Computed values

crystal  space group  case  functional  remark  result
fcc Au (111)/monoclinic Y2MoO6 (110) interface  -  -  r²SCAN+rVV10 with HSE06 band edges  this method failed a lab check: a barrier's change between two metals on one substrate  electron barrier 0.556 eV; hole barrier 2.78 eV
cubic BP (110) covered by cubic LaZn (110)  -  -  r²SCAN+rVV10  this method failed a lab check: work of separation  work of separation 2.39 J/m²
cubic ScPt (110)/TiO2 (110) (P42/mnm) interface  -  -  r²SCAN+rVV10 with HSE06 band edges  this method failed a lab check: a barrier's change between two metals on one substrate  electron barrier 0.397 eV; hole barrier 2.98 eV
hexagonal LiO (11-20) covered by cubic AuZn (110)  -  -  r²SCAN+rVV10  -  shortest distance across 1.91 Å; interface dipole 1.80 eV
Al4Hf5  P63/mcm, No. 193  -  r2SCAN  -  density 9.66 g/cm³; energy above competing phases 83 meV/atom; cohesive energy 5.50 eV/atom; states at Fermi level 0.70 per eV per atom
rhombohedral RbErS2 (10-11) covered by cubic NaCl (100)  -  -  r²SCAN+rVV10  -  work of separation 0.234 J/m²; shortest distance across 2.74 Å; interface dipole 0.584 eV
γ′-Cu3Al (100)/rhombohedral B (11-20) interface, fit 3  -  -  r²SCAN+rVV10 with HSE06 band edges  this method failed a lab check: a barrier's change between two metals on one substrate  electron barrier 1.97 eV; hole barrier 0.0796 eV
AlB4Fe10Mn4  P-42m, No. 111  -  r2SCAN  -  density 7.13 g/cm³; energy above competing phases 26 meV/atom; cohesive energy 4.84 eV/atom; states at Fermi level 0.49 per eV per atom
rhombohedral Ba3Nb2O8 (0001) covered by β-Mo2N (001)  -  -  r²SCAN+rVV10  -  shortest distance across 2.16 Å
cinnabar-type HgTe  -  -  an estimate of the branch point (r²SCAN+rVV10)  -  height of the branch point above the valence-band top 0.07 eV
In0.5Al0.3125Ga0.1875As/Al0.0625Ga0.9375As0.0625Sb0.9375 heterojunction, strained to InP (001)  -  -  HSE06+SOC  -  electron barrier from the first layer into the second 0.574 eV; hole barrier from the first layer into the second -0.975 eV; computed first layer's gap 1.11 eV; computed second layer's gap 0.713 eV
BeO7Si2Sr2  C2/c, No. 15  (130) face  r2SCAN  -  surface energy 1.10 J/m2